Calculations on Co₄Si₆Sr [I4̄2m, no. 121] with r2SCAN yield a mean Bader charge (Sr) of 1.26 e, a mean Bader charge (Co) of -0.67 e and a mean Bader charge (Si) of 0.24 e.